ZrSn₂Se₄Te₂ (No. 156), +1.5% (0001) biaxial strain / r2SCAN+D3(BJ) (remark: without LO-TO splitting) / highest zone-center phonon: 240 cm⁻¹